a free-standing (-111) film of 6 cation layers cut from monoclinic (P21/c) HfO2, with 2 H2O taken up on each face, doped with 2 La for Hf and 1 O vacancy per 44 Å² cell, dopants in the second cation layer / one-shot HSE06 on r2SCAN+rVV10 orbitals and geometries (remark: not checked against measurements) / reaction energy for La doping that consumes hexagonal La2O3 and yields monoclinic HfO2 0.834 eV per La
a free-standing (0001) film of 7 cation layers cut from α (corundum, R-3c) Al2O3, indexed on a 4.8 × 4.8 × 13.0 Å cell, 2×2 cell, bare, doped with 1 La for Al per 78 Å² cell, dopants in the outermost cation layer / LDA on r2SCAN+rVV10 geometries (remark: not checked against measurements) / solution energy (taking up hexagonal La2O3 and giving off corundum) -0.303 eV per La / doping-induced change in the vacuum level difference (dopant-side surface minus opposite surface) -1.35 eV
a free-standing (001) film of 6 cation layers cut from antipolar orthorhombic (Pbca) Hf0.5Zr0.5O2, indexed on a 10.0 × 5.2 × 5.1 Å cell, Hf and Zr in alternate planes, bare, doped with 1 La for Hf and 1 interstitial H per 53 Å² cell, dopants in the outermost cation layer / one-shot HSE06 on r2SCAN+rVV10 orbitals and geometries (remark: not checked against measurements; includes a lasting rearrangement of the host) / ΔE_sol (host + hexagonal La2O3 + H2O → doped host + monoclinic HfO2) -2.295 eV per La
a free-standing (111) film of 6 cation layers cut from cubic (fluorite, Fm-3m) CeO2, 1×2 cell, bare, doped with 2 La for Ce and 1 O vacancy per 102 Å² cell, dopants in the middle layers / r2SCAN+rVV10 (remark: not checked against measurements) / solution energy (taking up hexagonal La2O3 and giving off fluorite CeO2) 0.265 eV per La / magnitude of the dopant-induced change in the vacuum potential step across the slab 0.12 eV
slab model of the monoclinic ZrO2 (111) surface (P21/c, free-standing, 6 cation layers), bare, 1 La_Zr and 1 H_i per 49 Å² cell, dopant sites in the top cation layer / LDA on r2SCAN+rVV10 geometries (remark: not checked against measurements) / ΔE_sol (host + hexagonal La2O3 + H2O → doped host + monoclinic ZrO2) -1.997 eV per La / doping-induced change in the vacuum level difference (dopant-side surface minus opposite surface) -0.98 eV
free-standing rutile (P42/mnm) TiO2(110) slab with 6 cation layers, (2×1) slab cell, clean, 2 La-for-Ti substitution and 1 V_O per 38 Å² surface unit cell, dopants in the surface cation plane / one-shot HSE06 on r2SCAN+rVV10 orbitals and geometries (remark: not checked against measurements) / solution energy (taking up hexagonal La2O3 and giving off rutile TiO2) 0.157 eV per La